Simulation summary

Crystal & System & Method & Remark & Electron-impact total ionization cross section (TICS) at 70 eV [Å²] & Electron-impact total ionization cross section (TICS) at 100 eV [Å²] & Electron-impact total ionization cross section (TICS) at 200 eV [Å²] & Electron-impact total ionization cross section (TICS) at 500 eV [Å²] & Electron-impact total ionization cross section (TICS) at 1000 eV [Å²] \\
\hline
gaseous Zr(GeH3)Cl3 & name: trichloro(germyl)zirconium & binary-encounter-Bethe (BEB) theory on G0W0 levels//ωB97X-D3(BJ) & not checked against measurements & 19.3 & 18.2 & 13.9 & 7.86 & 4.70 \\
gaseous LaOF & name: fluorooxolanthanum & binary-encounter-Bethe (BEB) theory on G0W0 levels//ωB97X-D3(BJ) & not checked against measurements & 9.47 & 9.43 & 7.82 & 4.77 & 2.93 \\
gaseous SiCl(OMe)2 & name: chlorodimethoxosilicon & binary-encounter-Bethe (BEB) theory on G0W0 levels//ωB97X-D3(BJ) & not checked against measurements & 15.6 & 15.3 & 12.3 & 7.26 & 4.41 \\
gaseous BMe2(SiMe3) & name: dimethyl(trimethylsilyl)borane & binary-encounter-Bethe (BEB) theory on Hartree-Fock orbitals with an ωB97M-V threshold & not checked against measurements & 20.1 & 19.3 & 15.0 & 8.62 & 5.18 \\